Calculated properties

Within HSE06 hybrid DFT, Vac_P–Hᵢ in cubic indium(III) phosphide (#216) (charge +1, spin 1/2, about Cs symmetry, nucleus: P with 4 In at 2.55 to 2.56 Å, 6.46 Å from the atom with the most spin, mean of 2 alike) (remark: this charge is never the stable one; the isotropic part lacks core polarization) is found to have a ³¹P isotropic hyperfine interaction a_iso of 40.8 MHz and a ³¹P anisotropic hyperfine coupling constant b (A∥ = a + 2b) of 4.76 MHz. Within r2SCAN on HSE06 geometries, the Pt_Ga defect in 3C-gallium(III) phosphide (charge +1, spin 1, about Cs symmetry, nucleus: P with 4 Ga at 2.36 to 2.37 Å, 5.93 Å from the atom with the most spin, mean of 3 alike) (remark: the ground state is unsure; the isotropic part lacks core polarization) is found to have a ³¹P isotropic hyperfine interaction a_iso of 24.2 MHz and a ³¹P anisotropic hyperfine coupling constant b (A∥ = a + 2b) of 4.84 MHz. Within HSE06 hybrid DFT, Cd_Ga–P_N in wurtzite gallium(III) nitride (#186) (charge 0, spin 1/2, about Cs symmetry, nucleus: P with 3 Ga at 2.22 to 2.23 Å and 1 Cd at 2.42 Å, part of the defect and with the most spin) (remark: the isotropic part lacks core polarization) is found to have a ³¹P isotropic hyperfine interaction a_iso of 115 MHz and a ³¹P anisotropic hyperfine coupling constant b (A∥ = a + 2b) of 198 MHz. Within PBEsol on HSE06 geometries, P on Si's site next to P on Si's site in HfSiO4 (I41/amd) (charge +1, spin 1/2, about C1 symmetry, nucleus: P with 4 O at 1.54 Å, part of the defect, 3.47 Å from the atom with the most spin) (remark: this charge is never the stable one; the isotropic part lacks core polarization; in a test radical the isotropic part was over 25% off the all-electron value) is found to have a ³¹P isotropic hyperfine interaction a_iso of -1.18 MHz and a ³¹P anisotropic hyperfine coupling constant b (A∥ = a + 2b) of 0.79 MHz.